- c-In₂O₃, vacancy on the In sublattice, charge 0, spin 1/2, on the In site with 6 O at a mean 2.19 Å, about C2 symmetry, nucleus: In with 6 O at 2.07 to 2.28 Å, 4.43 Å from the atom with the most spin, mean of 2 alike: r²SCAN on HSE06 geometries (remark: the isotropic part lacks core polarization) ¹¹⁵In isotropic hyperfine constant -3.79 MHz, anisotropic ¹¹⁵In hyperfine interaction constant b (A∥ = a + 2b) 0.15 MHz